Q: What does LDA give for a sheet of InGaS2 (remark: doubtful)?
A: The E_vac − E_CBM is 4.52 eV.

Task: estimate the r2SCAN+D3(BJ) result for a sheet of Bi2S3 (bilayer, parallel stacking, S above subsurface S).
Answer: E_vac − E_CBM 5.25 eV

Q: What does optB88-vdW give for a sheet of GaS (bilayer, parallel stacking, S over Ga)?
A: The E_vac − E_CBM is 4.12 eV.

Q: What does PBE+D3(BJ) give for a sheet of PtS2 (two monolayers in the same orientation, sulfur above sulfur)?
A: The E_vac − E_CBM is 4.65 eV.

Q: What does LDA give for a sheet of PtSSe (two layers, turned 180°, Se over Pt) (remark: doubtful)?
A: The E_vac − E_CBM is 5.62 eV.

Task: estimate the PBE+D3(BJ) result for a sheet of BiSbS3 (bilayer, parallel stacking, S over Bi) (remark: doubtful).
Answer: E_vac − E_CBM 5.27 eV

Q: What does HSE06@PBE give for a sheet of Cd2AsI?
A: The E_vac − E_CBM is 3.61 eV.

Q: What does PBE+D3(BJ) give for a sheet of BiSbTe3 (remark: doubtful)?
A: The E_vac − E_CBM is 4.27 eV.

Q: What does HSE06@PBE give for a sheet of In2SeS (remark: doubtful)?
A: The E_vac − E_CBM is 4.33 eV.

Q: What does PBE+D3(BJ) give for a sheet of WS2 (bilayer, 180° twist, S above a hollow site)?
A: The E_vac − E_CBM is 3.84 eV.

Q: What does r2SCAN give for a sheet of SnS2 (bilayer, one layer rotated by 180°, S over deeper-lying S)?
A: The E_vac − E_CBM is 5.25 eV.

Q: What does LDA give for a sheet of ScSbSeTe2 (remark: doubtful)?
A: The E_vac − E_CBM is 5.11 eV.

Q: What does PBE+D3(BJ) give for a sheet of SnSe2 (bilayer, parallel stacking, Se above subsurface Se)?
A: The E_vac − E_CBM is 5.27 eV.

Q: What does r2SCAN+D3(BJ) give for a sheet of BiSbSe2Te (double layer, interlayer rotation 180°, Se at the Te top site) (remark: doubtful)?
A: The E_vac − E_CBM is 4.57 eV.

Q: What does LDA give for a sheet of Al2TeSe (bilayer, parallel stacking, Se over Al) (remark: doubtful)?
A: The E_vac − E_CBM is 3.76 eV.

Task: estimate the HSE06 result for a sheet of ZrS2 (double layer, interlayer rotation 180°, S at the Zr top site) (remark: doubtful).
Answer: E_vac − E_CBM 5.20 eV

Task: estimate the PBE+D3(BJ) result for a sheet of WSe2.
Answer: E_vac − E_CBM 3.42 eV

Q: What does rev-vdW-DF2 give for a sheet of GaSe?
A: The E_vac − E_CBM is 4.16 eV.

Q: What does HSE06@PBE give for a sheet of CdCl2?
A: The E_vac − E_CBM is 3.61 eV.

Task: estimate the r2SCAN result for a sheet of WSeTe (bilayer, parallel stacking, Te over Se) (remark: doubtful).
Answer: E_vac − E_CBM 4.57 eV

Q: What does optB88-vdW give for a sheet of MoTe2 (two monolayers stacked with a 180° twist, tellurium above tellurium)?
A: The E_vac − E_CBM is 4.04 eV.

Task: estimate the r2SCAN result for a sheet of MoS2 (two monolayers stacked with a 180° twist, sulfur above sulfur).
Answer: E_vac − E_CBM 4.20 eV

Q: What does r2SCAN give for a sheet of MoSSe (bilayer, parallel stacking, Se above a hollow site) (remark: doubtful)?
A: The E_vac − E_CBM is 5.03 eV.

Q: What does LDA give for a sheet of Sc2SeTe2 (bilayer, parallel stacking, Te over Se) (remark: doubtful)?
A: The E_vac − E_CBM is 5.25 eV.

Task: estimate the LDA result for a sheet of WSSe (remark: doubtful).
Answer: E_vac − E_CBM 3.55 eV

Task: estimate the LDA result for a sheet of SnSb2Te4 (two monolayers in the same orientation, tellurium above tellurium).
Answer: E_vac − E_CBM 4.64 eV

Q: What does TPSS give for a sheet of WTe2 (bilayer, parallel stacking, Te above a hollow site) (remark: doubtful)?
A: The E_vac − E_CBM is 3.64 eV.

Q: What does PBE+D3(BJ) give for a sheet of In2S3 (two monolayers in the same orientation, sulfur above sulfur)?
A: The E_vac − E_CBM is 5.79 eV.

Q: What does rSCAN give for a sheet of Ga2SeS (bilayer, parallel stacking, S over Se) (remark: doubtful)?
A: The E_vac − E_CBM is 3.63 eV.

Q: What does LDA give for a sheet of PbBr2?
A: The E_vac − E_CBM is 4.60 eV.

Q: What does HSE06@PBE give for a sheet of PbSe (two layers, parallel, Pb over Se) (remark: doubtful)?
A: The E_vac − E_CBM is 5.53 eV.

Task: estimate the HSE06 result for a sheet of InSbSe2Te (2L, twist angle 0°, Te aligned over a subsurface Se atom) (remark: doubtful).
Answer: E_vac − E_CBM 5.60 eV